Calculated properties

At the HSE06 ΔSCF on r2SCAN+rVV10 geometries level, a C atom (in C3H9O2Si; bonded to 3 H and O; one of 2 alike) of the adsorbed product of the step O-H* + SiMe(OMe)3 → O-SiMe(OMe)2* + MeOH on α-cristobalite SiO2(101) slab with single (Q3) silanols at a coverage of 4.9 nm⁻² (adsorption density 0.61 nm⁻²) (remark: its lab check passed, but had no case like this; the product may have lower forms) shows a core-level C 1s binding energy (from the vacuum level of the adsorbate-free surface, calibrated to one measured line) of 292.45 eV.
According to HSE06 ΔSCF on r2SCAN+rVV10 geometries, a C atom (bonded to 2 H and 2 C; one of 2 alike) of intact adsorbed Ru(EtCp)2 on HfO2(001) (monoclinic, fluorinated, bridging F: 7.6 nm⁻²) (adsorption density 0.95 nm⁻²) (remark: its lab check passed, but had no case like this; one of several forms of this termination; the surface is metastable, as it has a lower form) has a core-level C 1s binding energy (from the vacuum level of the adsorbate-free surface, calibrated to one measured line) of 290.36 eV.
At the HSE06 ΔSCF on r2SCAN+rVV10 geometries level, a C atom (bonded to 2 H, C and S) of intact adsorbed EtSH on bare amorphous Al2O3 (coverage 0.90 per nm²) (remark: its lab check passed, but had no case like this; one small patch, and a learned potential made the glass; at best metastable, as a reacted form is lower) shows a core-level C 1s binding energy (from the vacuum level of the adsorbate-free surface, calibrated to one measured line) of 291.92 eV.
According to RPBE ΔSCF on r2SCAN+rVV10 geometries, a C atom (bonded to 2 H and 2 C) of intact adsorbed Si(nPr)(OMe)3 on pristine Ru(0001) (adsorption density 0.63 nm⁻²) (remark: its lab check passed, but had no case like this) has a core-level C 1s binding energy (from the Fermi level, calibrated to one measured line) of 284.89 eV.